Computed values

CuRb$_{2}$Se$_{4}$Ta(010) slab (Fddd, #70), 6.9 Å thick film by DFT (r2SCAN) => ionisation energy 4.4 eV
AsSZr(100) slab (Immm, #71), 3.6 Å thick film by hybrid DFT (HSE06) (remark: doubtful: it includes the strain energy of another functional's geometry) => surface energy per unit area 0.9 J/m^2
L12 TiPd3 (Pm-3m), V substituting for Ti, 1 in 8 by DFT (r2SCAN) => substitutional energy 1.3 eV
Al$_{2}$Cu$_{2}$STe$_{3}$ (C2, #5) by DFT (LDA) => formation energy from the elements -0.4 eV/atom
Al$_{3}$Ru (P4$_{2}$/mnm, #136), In$_{Al}$ (9-fold site), substituted fraction x = 1/24 by DFT (r2SCAN) => substitutional energy 0.7 eV
AsSbSe$_{2}$Y$_{4}$ (P2/m, #10), neutral Y$_{i}$, pure-element reservoirs, 32-atom supercell by DFT (r2SCAN) => defect formation enthalpy ΔH$_{f}$ 4.6 eV
Sr2IrNiO6 (I4/m), (100) surface, 8.2 Å film by r2SCAN+rVV10 => computed band gap E$_{g}$ 0.0 eV
In$_{4}$Pd$_{3}$Pt (Im$\bar{3}$m, #229) by DFT (r2SCAN) => volume per atom 17 Å3/atom
GaPd$_{9}$Ta$_{2}$ (P4/mmm, #123), neutral V$_{Ta}$, 24-atom host supercell by LAK => DOS within ~0.4 eV of E$_{F}$ 0.457 states/eV per atom
BaGa$_{4}$O$_{8}$Sr (Imm2, #44), Pb$_{Ga}$, substituted fraction x = 1/8 by r2SCAN+rVV10 => net spin magnetization integrated over the cell 1 μB, maximum local spin moment 0.222 μB
Ag$_{2}$GeHgS$_{2}$Se$_{2}$ (Fmm2, #42) by PET-MAD-S 1.6 (machine-learned potential) => formation energy from the elements -0.3 eV/atom
Bi$_{2}$O$_{7}$Te$_{2}$ (C2/m, #12) by r2SCAN+D3(BJ) => computed band gap E$_{g}$ 2.9 eV